Simulation summary

phonons alone in r²SCAN, at 300 K predicts that Bi<sub>3</sub>La<sub>4</sub>Te (I4/mmm) has a r2SCAN electron mean free path at room temperature of 12.1 nm.
phonons alone in r²SCAN, at 300 K predicts that HfTi2N (Cmmm) has a r2SCAN electron mean free path at room temperature of 9.0 nm.
phonons alone in r²SCAN, at 300 K predicts that Al<sub>2</sub>Ti (Cmmm) has a r2SCAN electron mean free path at room temperature of 12.3 nm.
phonons alone in r²SCAN, at 300 K predicts that Al<sub>3</sub>Cu<sub>7</sub>Th<sub>2</sub> (P2/m) has a r2SCAN electron mean free path at room temperature of 6.9 nm.
phonons alone in r²SCAN, at 300 K gives Al<sub>6</sub>Pd<sub>5</sub> (Immm) a r2SCAN electron mean free path at room temperature of 11.8 nm.
phonons alone in r²SCAN, at 300 K predicts that AgMgY (P-62m) has a r2SCAN electron mean free path at room temperature of 5.2 nm.
phonons alone in r²SCAN, at 300 K gives NbPSe (Immm) a r2SCAN electron mean free path at room temperature of 4.7 nm.
phonons alone in r²SCAN, at 300 K gives ThB<sub>6</sub> (Pm-3m) a r2SCAN electron mean free path at room temperature of 16.1 nm.
phonons alone in r²SCAN, at 300 K gives Zr<sub>5</sub>O<sub>2</sub>N<sub>5</sub> (C2/m) a r2SCAN electron mean free path at room temperature of 7.2 nm.
phonons alone in r²SCAN, at 300 K predicts that orthorhombic Hf₅ZnSnSb₂ (Cmcm, orthorhombic) has a r2SCAN electron mean free path at room temperature of 6.6 nm.
phonons alone in r²SCAN, at 300 K predicts that Au<sub>6</sub>PtBa<sub>12</sub> (R-3) has a r2SCAN electron mean free path at room temperature of 3.1 nm.
phonons alone in r²SCAN, at 300 K gives Sn<sub>4</sub>RhNi (P4/mmm) a r2SCAN electron mean free path at room temperature of 11.9 nm.